Calculated properties

| Crystal | Symmetry | Case | Theory | Conduction-band effective mass [m_0] |
|---|---|---|---|---|
| Zn6S2SeTe3 | Cm | - | r²SCAN | 0.15 |
| In1 Sb1 Te3 | No. 62 | isolated sheet, layer count 3 | rVV10 | 0.23 |